Calculated properties

According to r²SCAN, GaMnMoC (P63mc) has a volume of 12.3 A^3/atom.
At the r²SCAN level, Ir3Nb2Ti (Cmmm) shows a volume of 15.6 A^3/atom.
According to r²SCAN, Cu2Fe7Sc3 (R-3m) has a volume of 14.3 A^3/atom.
At the r²SCAN level, RbInSe2O8 (R-3) shows a volume of 16.0 A^3/atom.
At the r2SCAN+rVV10 level, Y7Te2 (Pnma) shows a volume of 31.0 A^3/atom.
According to r2SCAN+rVV10, Sn2InNa2Cl7 (Imm2) has a volume of 29.6 A^3/atom.
At the r²SCAN level, GaSbO3 (Cc) shows a volume of 14.8 A^3/atom.
According to r²SCAN, ZnPt2 (Pnma) has a volume of 14.6 A^3/atom.
According to r2SCAN+rVV10, BiSn2La (P4/mmm) has a volume of 28.5 A^3/atom.
According to r²SCAN, Zn4Pt2Ba3 (C2/m) has a volume of 26.2 A^3/atom.
At the r2SCAN+rVV10 level, KSn2I6 (C2/m) shows a volume of 44.6 A^3/atom.
According to r²SCAN, IrNaK2F6 (Fm-3m) has a volume of 14.7 A^3/atom.
At the r²SCAN level, Ir2FeSi (P4/mmm) shows a volume of 13.3 A^3/atom.
At the r2SCAN+rVV10 level, HgRb2TeO4 (I-4) shows a volume of 24.5 A^3/atom.
According to r²SCAN, Fe2Na2OSe2 (I4/mmm) has a volume of 17.4 A^3/atom.
According to r²SCAN, Y2Mg2Ge3 (C2/m) has a volume of 23.0 A^3/atom.